Calculated properties

Compound; Space group; Case; Theory; Remark; Result
SrMg3Pd2; P6/mmm; -; DFT (PBEsol); without LO-TO splitting; highest zone-center phonon 361 cm⁻¹
rhombohedral GaAl2B2N5; R3m; -1.5% equibiaxial strain in (0001); DFT (r2SCAN); -; lowest optical phonon at the zone centre (negative if imaginary) 113.4 cm⁻¹